DFT results

r2SCAN run on ZnGaCr4S8 (F-43m) finished: interband ε2 (3 eV) = 6.1, interband ε2 (5 eV) = 9.2
r2SCAN run on ScAg3Zn2 (P63/mmc, hexagonal) finished: interband ε2 (3 eV) = 10, interband ε2 (5 eV) = 5.5